Compound  Space group  Theory  Result
bismuth indium tantalum oxide (Bi3InTa4O16)  P1  r²SCAN shifted to the HSE06 gap+SOC  long-wavelength limit of the optical refractive index n_∞ 2.29; ε_inf 5.26; index of refraction n for 589 nm light 2.38; double refraction at long wavelengths 0.070; birefringence at 589 nm 0.078; constringence 21
Cs4H4SeO16S3  P1  r²SCAN shifted to the HSE06 gap  long-wavelength limit of the optical refractive index n_∞ 1.55; ε_inf 2.40; index of refraction n for 589 nm light 1.56; double refraction at long wavelengths 0.036; birefringence at 589 nm 0.037; constringence 74
sodium lithium barium bromide (NaLiBa2Br6)  P21/c  r²SCAN+rVV10 shifted to the HSE06 gap  long-wavelength limit of the optical refractive index n_∞ 1.83; ε_inf 3.35; index of refraction n for 589 nm light 1.86; double refraction at long wavelengths 0.015; birefringence at 589 nm 0.015; constringence 34
terbium dysprosium silver oxide (TbDyAg2O4)  P-3m1  r²SCAN shifted to the HSE06 gap  long-wavelength limit of the optical refractive index n_∞ 2.07; ε_inf 4.27; index of refraction n for 589 nm light 2.14; double refraction at long wavelengths 0.072; birefringence at 589 nm 0.092; constringence 21
rubidium cadmium nickel fluoride (Rb2CdNiF6)  Fm-3m  r²SCAN+U shifted to the HSE06 gap  long-wavelength limit of the optical refractive index n_∞ 1.53; ε_inf 2.33; index of refraction n for 589 nm light 1.54; constringence 74; direct absorption onset at α = 1 μm⁻¹ 6.21 eV; computed absorption onset relative to the band gap 0.75 eV
magnesium plutonium iodide (MgPu2I6)  C2/m  r²SCAN+rVV10 shifted to the HSE06 gap  long-wavelength limit of the optical refractive index n_∞ 2.63; ε_inf 6.92; index of refraction n for 589 nm light 1.74; double refraction at long wavelengths 0.993; birefringence at 589 nm 1.091; direct absorption onset at α = 1 μm⁻¹ 1.10 eV
NaCuMgF6  P312  r²SCAN shifted to the HSE06 gap  long-wavelength limit of the optical refractive index n_∞ 1.51; ε_inf 2.27; index of refraction n for 589 nm light 1.53; double refraction at long wavelengths 0.047; birefringence at 589 nm 0.054; constringence 24
Sr2GaSbS5  Cmc21  r²SCAN shifted to the HSE06 gap  long-wavelength limit of the optical refractive index n_∞ 2.56; ε_inf 6.53; index of refraction n for 589 nm light 2.78; double refraction at long wavelengths 0.173; birefringence at 589 nm 0.232; direct absorption onset at α = 1 μm⁻¹ 2.45 eV
BiNa2IO6  P21/c  r²SCAN shifted to the HSE06 gap  long-wavelength limit of the optical refractive index n_∞ 2.08; ε_inf 4.32; index of refraction n for 589 nm light 2.17; double refraction at long wavelengths 0.019; birefringence at 589 nm 0.024; constringence 14
Y3AsO7  Cmcm  r²SCAN shifted to the HSE06 gap  long-wavelength limit of the optical refractive index n_∞ 1.94; ε_inf 3.77; index of refraction n for 589 nm light 1.97; double refraction at long wavelengths 0.009; birefringence at 589 nm 0.010; constringence 46
Ba4Sb6O19  I23  r²SCAN shifted to the HSE06 gap  long-wavelength limit of the optical refractive index n_∞ 1.86; ε_inf 3.47; index of refraction n for 589 nm light 1.89; constringence 37; direct absorption onset at α = 1 μm⁻¹ 4.31 eV; computed absorption onset relative to the band gap 1.53 eV
Na2PdO3  C2/m  r²SCAN shifted to the HSE06 gap  long-wavelength limit of the optical refractive index n_∞ 2.35; ε_inf 5.50; index of refraction n for 589 nm light 2.52; double refraction at long wavelengths 0.245; birefringence at 589 nm 0.303; constringence 8.8
VP3O9  Cc  r²SCAN+U shifted to the HSE06 gap  long-wavelength limit of the optical refractive index n_∞ 1.63; ε_inf 2.67; index of refraction n for 589 nm light 1.65; double refraction at long wavelengths 0.019; birefringence at 589 nm 0.021; constringence 51
bismuth scandium titanium oxide (Bi7ScTi6O24)  P1  r²SCAN shifted to the HSE06 gap+SOC  long-wavelength limit of the optical refractive index n_∞ 2.38; ε_inf 5.68; index of refraction n for 589 nm light 2.48; double refraction at long wavelengths 0.050; birefringence at 589 nm 0.059; constringence 20
strontium ruthenium oxide (SrRu2O6)  P63/mcm  r²SCAN shifted to the HSE06 gap  long-wavelength limit of the optical refractive index n_∞ 2.51; ε_inf 6.28; index of refraction n for 589 nm light 2.87; double refraction at long wavelengths 0.448; birefringence at 589 nm 0.672; direct absorption onset at α = 1 μm⁻¹ 2.47 eV
NdGeBO5  P21/c  r²SCAN shifted to the HSE06 gap  long-wavelength limit of the optical refractive index n_∞ 1.79; ε_inf 3.20; index of refraction n for 589 nm light 1.81; double refraction at long wavelengths 0.020; birefringence at 589 nm 0.021; constringence 60
yttrium bismuth plutonium oxide (YBi2PuO8)  C2/m  r²SCAN shifted to the HSE06 gap  long-wavelength limit of the optical refractive index n_∞ 2.30; ε_inf 5.30; index of refraction n for 589 nm light 2.67; double refraction at long wavelengths 0.216; birefringence at 589 nm 0.517; direct absorption onset at α = 1 μm⁻¹ 2.15 eV
ZnLi10P4S16  P1  r²SCAN shifted to the HSE06 gap  long-wavelength limit of the optical refractive index n_∞ 2.08; ε_inf 4.32; index of refraction n for 589 nm light 2.15; double refraction at long wavelengths 0.019; birefringence at 589 nm 0.022; constringence 22
cesium silver uranium bromide (Cs3Ag2UBr9)  P-3m1  r²SCAN+U shifted to the HSE06 gap  long-wavelength limit of the optical refractive index n_∞ 1.90; ε_inf 3.62; index of refraction n for 589 nm light 1.37; double refraction at long wavelengths 0.021; birefringence at 589 nm 0.137; direct absorption onset at α = 1 μm⁻¹ 1.89 eV
FrAsS3  Immm  r²SCAN+rVV10 shifted to the HSE06 gap  long-wavelength limit of the optical refractive index n_∞ 2.11; ε_inf 4.44; index of refraction n for 589 nm light 2.23; double refraction at long wavelengths 0.198; birefringence at 589 nm 0.232; direct absorption onset at α = 1 μm⁻¹ 2.76 eV
CuF2 (copper(II) fluoride)  Cmmm  r²SCAN shifted to the HSE06 gap  long-wavelength limit of the optical refractive index n_∞ 1.66; ε_inf 2.77; index of refraction n for 589 nm light 1.70; double refraction at long wavelengths 0.271; birefringence at 589 nm 0.305; constringence 27
potassium cerium niobium oxide (K3CeNb2O8)  P-3m1  r²SCAN+U shifted to the HSE06 gap  long-wavelength limit of the optical refractive index n_∞ 1.75; ε_inf 3.06; index of refraction n for 589 nm light 1.78; double refraction at long wavelengths 0.067; birefringence at 589 nm 0.070; constringence 42
C16H12N2S4  P-1  r²SCAN+rVV10 shifted to the HSE06 gap  long-wavelength limit of the optical refractive index n_∞ 1.96; ε_inf 3.83; index of refraction n for 589 nm light 2.05; double refraction at long wavelengths 0.642; birefringence at 589 nm 0.776; constringence 13
francium thallium telluride (FrTlTe2)  I4/mcm  r²SCAN shifted to the HSE06 gap+SOC  long-wavelength limit of the optical refractive index n_∞ 2.78; ε_inf 7.71; index of refraction n for 589 nm light 3.25; double refraction at long wavelengths 0.382; birefringence at 589 nm 0.885; direct absorption onset at α = 1 μm⁻¹ 1.66 eV